Simulation summary

Q: What does PBEsol give for platinum (Fm-3m, #225) (under [111] uniaxial tensile stress) (remark: the same calculation in r2SCAN missed its lab check; sensitive to the electronic smearing; in r2SCAN an instability sets in before the peak)?
A: The ideal tensile strength (first peak of the true stress) is 26.8 GPa.

Task: estimate the RPBE result for Ni2Al3 (P-3m1) (D513 structure, in tension along [0001], other stresses relaxed) (remark: the same calculation in r2SCAN missed its lab check).
Answer: ideal tensile strength (first peak of the true stress) 20.2 GPa